{"compound": "OH-terminated amorphous SiO2 (4.1 OH nm⁻²)", "system": "band of the symmetric C-H stretch of CH3 bonded to O (the higher in wavenumber of 2 such; one mode per cell) at the reacting site after the step O-H* + O-Hf(OMe)3* → (O)2Hf(OMe)2* + MeOH (earlier: Hf(OMe)4 monomer binds at O-H and loses OMe as MeOH), computational cell 1.5 nm² in area", "method": "PBEsol", "remark": "such values missed their lab check in r2SCAN+rVV10; one small patch, and a learned potential made the glass; the product may have lower forms", "harmonic frequency ω [cm⁻¹]": 2921}
{"compound": "OH-covered monoclinic HfO2(-111) (2.3 terminal OH nm⁻², 2.3 bridging OH nm⁻²)", "system": "band of the bend of CH bonded to two C and Hf (mixed with the C-C stretch of CH bonded to two C and Hf; the highest in wavenumber of 6 such; 4 modes per cell) at the reacting site after the step O-H* + HfCp2Cl2 → O-Hf(C5H5)2Cl* + HCl, computational cell 1.3 nm² in area", "method": "r2SCAN+rVV10", "remark": "such values missed their lab check in r2SCAN+rVV10; the product may have lower forms", "harmonic vibrational frequency (intensity-weighted average) [cm⁻¹]": 1471, "harmonic frequency with H replaced by D [cm⁻¹]": 1353}
{"compound": "Si(100)-(2×1):H with one H bonded to each Si of every dimer", "system": "band of the skeletal bend at CH bonded to two C (the lower in wavenumber of 2 such; one mode per cell) at the reacting site after the step Si-H* + CoCp2 → Si-C5H5* + CoH(C5H5), computational cell 1.2 nm² in area", "method": "rev-vdW-DF2", "remark": "the product may have lower forms", "harmonic frequency ω [cm⁻¹]": 559}